DFT results

Magnesium replacing aluminum neighboring an aluminum monovacancy in AlN (spin state with total moment 2 μB for defect charge +2 and 1 μB for defect charge +1, metastable form of the defect at charge +1) was studied in HISS (remark: the same atoms are lower as another defect; one charge is never the lowest (negative U); such values missed their lab check), where its effective phonon energy (charge +2, along the +2/+1 configuration coordinate) equals 65 meV, its relaxation energy (charge +1, from the geometry of charge +2) equals 0.89 eV, its Huang Rhys factor (charge +1, from the geometry of charge +2) equals 12, its effective phonon energy (charge +1, along the +2/+1 configuration coordinate) equals 69 meV and its emission width at 0 K (electron capture at charge +2) equals 0.61 eV.
An antimony monovacancy in GaSb (total magnetic moment 1 μB for q = 0 and 0 μB for q = -1) was studied in DD-r2SCAN (remark: one charge is never the lowest (negative U); the same atoms are lower as another defect; one vibration describes it poorly; such values missed their lab check), where its effective phonon energy (charge 0, along the 0/-1 configuration coordinate) equals 7 meV, its Huang Rhys factor (charge -1, from the geometry of charge 0) equals 47 and its effective phonon energy (charge -1, along the 0/-1 configuration coordinate) equals 9 meV.
Within HISS, gallium replacing titanium in rutile O2Ti (P42/mnm) (total magnetic moment 1 μB for q = 0 and 0 μB for q = -1) (remark: depends on the cell's size; such values missed their lab check) is found to have an effective phonon energy (charge 0, along the 0/-1 configuration coordinate) of 35 meV, a relaxation energy (charge -1, from the geometry of charge 0) of 1.59 eV, a Huang Rhys factor (charge -1, from the geometry of charge 0) of 40, an effective phonon energy (charge -1, along the 0/-1 configuration coordinate) of 36 meV and an emission width at 0 K (electron capture at charge 0) of 0.58 eV.
Within DD-r2SCAN, lanthanum replacing zirconium in HfO4Zr (Pc) (total magnetic moment 3 μB for q = +2 and 2 μB for q = +1) (remark: the same atoms are lower as another defect; the spin is unsure; such values missed their lab check) is found to have an effective phonon energy (charge +2, along the +2/+1 configuration coordinate) of 26 meV, a relaxation energy (charge +1, from the geometry of charge +2) of 1.41 eV, a Huang Rhys factor (charge +1, from the geometry of charge +2) of 42, an effective phonon energy (charge +1, along the +2/+1 configuration coordinate) of 29 meV and an emission width at 0 K (electron capture at charge +2) of 0.55 eV.
Within HISS, Fe on Hf's site in HfSiO4 (I41/amd) (net spin 7 μB at charge +1 and 6 μB at charge 0, in a metastable form at charge 0) (remark: such values missed their lab check) is found to have an effective phonon energy (charge +1, along the +1/0 configuration coordinate) of 32 meV, a relaxation energy (charge 0, from the geometry of charge +1) of 1.59 eV, a Huang Rhys factor (charge 0, from the geometry of charge +1) of 45, an effective phonon energy (charge 0, along the +1/0 configuration coordinate) of 31 meV and an emission width at 0 K (electron capture at charge +1) of 0.59 eV.
Within DFT (r2SCAN), aluminum replacing scandium in cubic O3Sc2 (6-fold O-coordinated Sc site, mean distance 2.12 Å, total magnetic moment 1 μB for q = +1 and 0 μB for q = 0, metastable configuration for q = 0) (remark: such values missed their lab check) is found to have an effective phonon energy (charge +1, along the +1/0 configuration coordinate) of 32 meV, a relaxation energy (charge 0, from the geometry of charge +1) of 1.12 eV, a Huang Rhys factor (charge 0, from the geometry of charge +1) of 26, an effective phonon energy (charge 0, along the +1/0 configuration coordinate) of 37 meV and an emission width at 0 K (electron capture at charge +1) of 0.54 eV.
Copper replacing zinc in OZn (total magnetic moment 2 μB for q = +1 and 1 μB for q = 0) was studied in HISS (remark: such values missed their lab check), where its effective phonon energy (charge +1, along the +1/0 configuration coordinate) equals 44 meV, its relaxation energy (charge 0, from the geometry of charge +1) equals 0.89 eV, its Huang Rhys factor (charge 0, from the geometry of charge +1) equals 18, its effective phonon energy (charge 0, along the +1/0 configuration coordinate) equals 45 meV and its emission width at 0 K (electron capture at charge +1) equals 0.52 eV.